Computed values

RbPSe3 in P3121 / r2SCAN+rVV10 / nearest neighbours (P–Se) 2.13 Å / nearest neighbours (Se–Se) 2.32 Å / nearest neighbours (Rb–Se) 3.45 Å